DFT results

Formula; Case; Functional; Remark; Smallest bonded Ga–O distance [Å]; Largest bonded Ga–O distance [Å]
amorphous InGaZnO4 with 6.9 OH per nm²; "surface Ga atom (bonded to 5 O; 4.4 Å below the adsorbate-free surface's top heavy atom) beside intact adsorbed TiCl4, coverage 0.86 per nm²"; r2SCAN+rVV10; "one small patch, and a learned potential made the glass; the surface is metastable, as it has a lower form; a bond of the surface opens"; 1.85; 2.06